Calculated properties

AlMg4NaP4 (space group C2/m), gap: HSE06, wavelength: 450, thickness: 500 by DFT (r2SCAN) -> computed Kane energy at the minimum direct band gap 0.38 eV
GaO (space group P63/mmc) by r2SCAN+rVV10 -> computed Kane energy at the minimum direct band gap 2.72 eV